Compound & Symmetry & Method & Result \\
\hline
BaV$_{8}$O$_{16}$ (barium vanadium oxide) & P$\bar{1}$ & r²SCAN+U & per-atom electron population of the occupied Ba(5p) states 5.9; Ba 5p-band center vs. VBM (occupied states) -12.49 eV; per-atom electron population of the occupied V(3d) states 2.9; V 3d-band center vs. VBM (occupied states) -3.78 eV; per-atom electron population of the occupied O(2p) states 4.9; O 2p-band center vs. VBM (occupied states) -4.49 eV \\
Fe$_{2}$Ge$_{3}$O$_{8}$ & C2/m & r²SCAN+U & per-atom electron population of the occupied Fe(3d) states 6.2; Fe 3d-band center vs. VBM (occupied states) -3.32 eV; per-atom electron population of the occupied Ge(4s) states 0.6; Ge 4s-band center vs. VBM (occupied states) -9.26 eV; per-atom electron population of the occupied Ge(4p) states 0.9; Ge 4p-band center vs. VBM (occupied states) -6.24 eV \\
Hf$_{2}$GaGe (hafnium gallium germanide) & P2$_{1}$/m & r²SCAN & per-atom electron population of the occupied Ge(4s) states 1.2; barycentre of the filled part of the Ge 4s band referenced to the Fermi energy -9.55 eV; per-atom electron population of the occupied Ge(4p) states 2.9; barycentre of the filled part of the Ge 4p band referenced to the Fermi energy -3.67 eV \\
Nb$_{8}$Ir intermetallic & Fmmm & r²SCAN & per-atom electron population of the occupied Nb(4d) states 4.2; barycentre of the filled part of the Nb 4d band referenced to the Fermi energy -1.86 eV; per-atom electron population of the occupied Ir(5d) states 7.7; barycentre of the filled part of the Ir 5d band referenced to the Fermi energy -3.60 eV \\
CCTO (Ti$_{4}$Cu$_{3}$CaO$_{12}$) & - & r²SCAN & per-atom electron population of the occupied Cu(3d) states 9.2; Cu 3d-band center vs. VBM (occupied states) -2.12 eV; per-atom electron population of the occupied Ti(3d) states 1.9; Ti 3d-band center vs. VBM (occupied states) -4.02 eV; per-atom electron population of the occupied O(2p) states 5.0; O 2p-band center vs. VBM (occupied states) -3.31 eV \\
Pd8ZnSi2 & C2/m & r²SCAN & per-atom electron population of the occupied Pd(4d) states 9.4; barycentre of the filled part of the Pd 4d band referenced to the Fermi energy -3.08 eV; per-atom electron population of the occupied Zn(3d) states 10; barycentre of the filled part of the Zn 3d band referenced to the Fermi energy -7.06 eV; per-atom electron population of the occupied Si(3p) states 2.6; barycentre of the filled part of the Si 3p band referenced to the Fermi energy -4.75 eV \\
LaPt$_{4}$Si$_{12}$ (lanthanum platinum silicide) & Im$\bar{3}$ & r²SCAN & per-atom electron population of the occupied La(5d) states 2.2; barycentre of the filled part of the La 5d band referenced to the Fermi energy -3.07 eV; per-atom electron population of the occupied La(4f) states 0.2; barycentre of the filled part of the La 4f band referenced to the Fermi energy -1.49 eV; per-atom electron population of the occupied Pt(5d) states 8.9; barycentre of the filled part of the Pt 5d band referenced to the Fermi energy -4.27 eV \\
Ca$_{3}$EuV$_{4}$O$_{12}$ (calcium europium vanadium oxide) & Pm & r²SCAN+U & per-atom electron population of the occupied O(2p) states 5.0; barycentre of the filled part of the O 2p band referenced to the Fermi energy -4.34 eV \\
Ta$_{6}$Nb$_{5}$Ir intermetallic & Immm & r²SCAN & per-atom electron population of the occupied Ta(5d) states 3.9; barycentre of the filled part of the Ta 5d band referenced to the Fermi energy -1.89 eV; per-atom electron population of the occupied Nb(4d) states 4.4; barycentre of the filled part of the Nb 4d band referenced to the Fermi energy -1.77 eV; per-atom electron population of the occupied Ir(5d) states 7.8; barycentre of the filled part of the Ir 5d band referenced to the Fermi energy -3.56 eV \\
WAlGe (tungsten aluminum germanide) & F222 & r²SCAN & per-atom electron population of the occupied W(5d) states 5.3; barycentre of the filled part of the W 5d band referenced to the Fermi energy -2.70 eV; per-atom electron population of the occupied Al(3p) states 2.1; barycentre of the filled part of the Al 3p band referenced to the Fermi energy -4.48 eV; per-atom electron population of the occupied Ge(4s) states 1.3; barycentre of the filled part of the Ge 4s band referenced to the Fermi energy -9.27 eV \\
Cr$_{2}$RuC (chromium ruthenium carbide) & R3m & r²SCAN & per-atom electron population of the occupied Cr(3d) states 5.0; barycentre of the filled part of the Cr 3d band referenced to the Fermi energy -2.78 eV; per-atom electron population of the occupied Ru(4d) states 7.2; barycentre of the filled part of the Ru 4d band referenced to the Fermi energy -2.76 eV; per-atom electron population of the occupied C(2p) states 3.2; barycentre of the filled part of the C 2p band referenced to the Fermi energy -5.25 eV \\
Pb5GeBr12 & C2/m & r²SCAN+rVV10 & per-atom electron population of the occupied Pb(6s) states 2.0; Pb 6s-band center vs. VBM (occupied states) -6.65 eV; per-atom electron population of the occupied Pb(6p) states 1.4; per-atom electron population of the occupied Ge(4s) states 2.0; Ge 4s-band center vs. VBM (occupied states) -5.89 eV; per-atom electron population of the occupied Ge(4p) states 1.6 \\
PuIrIn$_{5}$ intermetallic & P4/mmm & r²SCAN & per-atom electron population of the occupied In(5s) states 1.0; barycentre of the filled part of the In 5s band referenced to the Fermi energy -5.68 eV; per-atom electron population of the occupied In(5p) states 1.8; barycentre of the filled part of the In 5p band referenced to the Fermi energy -3.18 eV \\
MgAu$_{3}$Sn intermetallic & Pmmn & r²SCAN & per-atom electron population of the occupied Au(5d) states 9.7; barycentre of the filled part of the Au 5d band referenced to the Fermi energy -4.78 eV; per-atom electron population of the occupied Sn(5s) states 1.8; barycentre of the filled part of the Sn 5s band referenced to the Fermi energy -7.00 eV; per-atom electron population of the occupied Sn(5p) states 2.8; barycentre of the filled part of the Sn 5p band referenced to the Fermi energy -3.35 eV \\
MnPd$_{4}$Ag$_{3}$ intermetallic & I4/mmm & r²SCAN & per-atom electron population of the occupied Mn(3d) states 5.4; barycentre of the filled part of the Mn 3d band referenced to the Fermi energy -3.02 eV; per-atom electron population of the occupied Pd(4d) states 9.5; barycentre of the filled part of the Pd 4d band referenced to the Fermi energy -2.21 eV; per-atom electron population of the occupied Ag(4d) states 9.8; barycentre of the filled part of the Ag 4d band referenced to the Fermi energy -4.41 eV \\
K2CuAuI6 & I4/mmm & r²SCAN+rVV10 & per-atom electron population of the occupied I(5p) states 5.4; I 5p-band center vs. VBM (occupied states) -1.95 eV \\